Simulation summary

* amorphous In-Ga oxide (In:Ga = 1:5), O atom (bonded to 1 In and 2 Ga; 2.99 Å from the defect) at an O vacancy holding two H (charge 0; as two H on metals; the missing O was bonded to 3 Ga; nearest metals Ga at 1.9 Å, Ga at 2.0 Å, Ga at 2.1 Å, Ga at 3.7 Å and Ga at 3.9 Å): LAK on r2SCAN geometries (remark: such values missed their lab check; a learned potential made the glass) ¹⁷O C_Q 4.94 MHz
* amorphous oxide of In and Zn in the atomic ratio 2:1, O atom (bonded to 1 In and 3 Zn; 2.75 Å from the defect) at interstitial H (charge +1; as a hydroxyl; nearest metals Zn at 2.3 Å, Zn at 2.4 Å, In at 2.7 Å, Zn at 2.9 Å and In at 2.9 Å): LAK on r2SCAN geometries (remark: such values missed their lab check; a learned potential made the glass) ¹⁷O C_Q 4.05 MHz
* amorphous In-Ga-Zn-O (In:Ga:Zn = 1:3:6), O atom (bonded to 1 In, 1 Ga and 1 Zn at 1.85 to 2.24 Å), defect-free, quenched sample 6: r2SCAN with semicore states (remark: such values missed their lab check; a learned potential made the glass) ¹⁷O C_Q 5.56 MHz
* amorphous oxide of Ga and Zn in the atomic ratio 5:1, O atom (bonded to 3 Ga; 2.45 Å from the defect) at an O vacancy (charge +2; the missing O was bonded to 3 Ga; nearest metals Ga at 1.8 Å, Ga at 1.9 Å, Ga at 2.6 Å, Ga at 3.2 Å and Ga at 3.3 Å): r2SCAN meta-GGA (remark: such values missed their lab check; a learned potential made the glass; includes a lasting rearrangement of the glass) ¹⁷O C_Q 6.63 MHz, electric field gradient asymmetry parameter 0.44
* amorphous oxide of In and Zn in the atomic ratio 5:1, O atom (bonded to 3 In and 1 Zn at 1.93 to 2.30 Å), defect-free, quenched sample 4: r2SCAN with semicore states (remark: such values missed their lab check; a learned potential made the glass) ¹⁷O C_Q 3.83 MHz
* amorphous In-Ga-Zn oxide (In:Ga:Zn = 1:4:1), O atom (bonded to 2 Ga and 1 Zn; 3.23 Å from the defect) at interstitial H (charge +1; as a hydroxyl; nearest metals Zn at 2.5 Å, Ga at 2.5 Å, Ga at 2.6 Å, Zn at 2.6 Å and Ga at 2.7 Å): r2SCAN meta-GGA (remark: such values missed their lab check; a learned potential made the glass) ¹⁷O C_Q -3.59 MHz, electric field gradient asymmetry parameter 0.89
* amorphous oxide of In and Ga in the atomic ratio 2:1, O atom (bonded to 2 In and 1 Ga; 3.64 Å from the defect) at interstitial H (charge -1; as H on metal; nearest metals Ga at 1.7 Å, In at 2.2 Å, In at 2.8 Å, Ga at 2.9 Å and Ga at 3.1 Å): r2SCAN meta-GGA (remark: such values missed their lab check; a learned potential made the glass; the structure isn't a minimum in HSE06; usually not the lowest form at this charge) ¹⁷O C_Q 4.21 MHz, electric field gradient asymmetry parameter 0.38
* amorphous In-Ga-Zn-O (In:Ga:Zn = 10:1:1), O atom (of a hydroxyl; neighbours In at 2.20 Å (which has 4 O), Zn at 2.30 Å (5 O), In at 2.37 Å (6 O); H at 0.976 Å; 0.98 Å from the defect) at interstitial H (charge -1; as a hydroxyl; nearest metals Ga at 2.7 Å, Zn at 2.7 Å, In at 2.8 Å, In at 3.0 Å and In at 3.2 Å): r2SCAN meta-GGA (remark: such values missed their lab check; a learned potential made the glass; it may ionize in a larger cell; metals trap two of the electrons, and in HSE06 such forms are almost never as stable as charge +1; includes a lasting rearrangement of the glass) ¹⁷O C_Q -5.83 MHz, electric field gradient asymmetry parameter 0.45